When the C11b niobium disilicide (0 0 1) surface (8.2 Å film) is calculated with r2SCAN (remark: doubtful: it includes the strain energy of another functional's geometry), the surface energy per unit area is 1.9 J m-2.
We ran PET-OMat-S (machine-learned potential) on an In_Zn center in CdZnSeTe (R3m, No. 160) (1 in 7) and found that its energy of substitution is 0.7 eV.
We ran HSEsol on a (10-10) film of InSb (about 12 Å thick, with P for the outermost Sb) and found that its electron affinity is 4.4 eV.
When the HfNF (1 1 0) surface (F-43m, No. 216) (5.4 Å film) is calculated with AM05, the VBM depth below vacuum is 4.8 eV.
We ran PBE on a (001) slab of molybdenum digermanide (MoGe₂) (about 12 Å thick) and found that its vacuum work function is 4.4 eV.
We ran PBE+D3(BJ) on InGaSe₂ (P-3m1, No. 164) and found that its theoretical band gap is 0.4 eV.
When BiSb (Pm-3m) is calculated with PBE+D3, the theoretical band gap is 0.0 eV.
When a Va_S⁰ center (next to 3 Ti) in TiSnS₄ (P-3m1, No. 164) (under -1.2% of biaxial strain in the (0001) plane, 24-atom cell) is calculated with PBE+D3(BJ), the mean outward displacement of first-shell atoms from the defect site is 0.255 Å and the max. displacement of host atoms is 0.259 Å.
In experiments on GeO2 (P42/mnm), the formation enthalpy is -580.2 kJ/mol (crII, 298.15 K). When rutile germanium dioxide is calculated with PBE, the E_form is -1.6 eV atom⁻¹.
We ran PBE+D3(BJ) on the GeSi₂N₄ (0 1 0) surface (P2₁/m, No. 11) (5.9 Å film) and found that its VBM depth below vacuum is 6.2 eV.
When the chromium vanadate-III (1 1 0) surface (9.2 Å film) is calculated with PBE, the largest on-site spin moment is 2.356 Bohr magnetons.
We ran PBEsol on Hf₃Fe₃Pb₂Ge (P-6, No. 174) and found that its volume per atom is 17 Å^3/atom.
When Sc₂AlN₃ (C2/m, No. 12) is calculated with PBE, the hole effective mass (harmonic mean over directions) is 0.400 m₀.
When the In₂GaAsP₂ (0 1 0) surface (Cc, No. 9) (18.5 Å film) is calculated with HSEsol, the theoretical Eg (direct) is 1.619 eV.
We ran PBE on an Y_Sc⁰ center (site 3 of 4) in Y₃Sc₄InN₈ (Pm, No. 6) (32-atom cell) and found that its theoretical max. energy gap near EF is 0.501 eV and its theoretical energy gap between occupied and unoccupied states is 0.501 eV.
We ran MACE-MPA-0 (machine-learned potential) on Ni₂CuSn (Ama2, No. 40) and found that its E_form is -0.1 eV atom⁻¹.
We ran PBEsol on the HfTiSi₄ (1 1 0) surface (F222, No. 22) (4.3 Å film) and found that its density of states within about 0.2 eV of the Fermi energy is 0.497 states/eV per atom.
When the (100) surface of In3P2As (Imm2) (8.3 Å film) is calculated with LDA, the mean nearest-neighbour (NN) spacing is 2.521 Å, the separation of the film's two opposite outermost atomic planes is 6.940 Å and the shortest interatomic distance is 2.497 Å.
We ran PBE+D3(BJ) on a Cl_Se center in MoNbS₂Se₂ (P-6m2, No. 187) (1 in 8) and found that its lattice parameter a is 3.267 Å, its c is 12.36 Å, its mean dopant–neighbour distance over the 3 closest atoms is 2.527 Å and its per-atom volume change ΔV/V0 is -0.447 %.
We ran PBEsol on Sr2ScVO6 (I4/m) and found that its lattice parameter a is 5.525 Å and its c is 7.908 Å.
We ran PBEsol on the TaMnSi₄ (1 0 0) surface (C2/m, No. 12) (3.9 Å film) and found that its vacuum work function is 4.6 eV.
We ran PBE on cubic antiperovskite Ca₃GeO (Pm-3m, No. 221) (remark: doubtful) and found that its speed of sound (longitudinal, polycrystalline) is 6.135 km/s, its transverse sound velocity vt of the polycrystalline aggregate is 3.879 km/s and its Debye temperature from elastic constants is 456.9 K.
When a Cl_Br⁰ center in Na₂BrCl (P4/mmm, No. 123) (32-atom cell) is calculated with HSE06@PBE, the theoretical max. energy gap near EF is 5.756 eV and the theoretical energy gap between occupied and unoccupied states is 5.756 eV.
We ran PET-OMat-S (machine-learned potential) on the Hf₂RuNi (1 1 0) surface (P4/mmm, No. 123) (9.1 Å film) and found that its surface energy per unit area is 1.7 J m-2.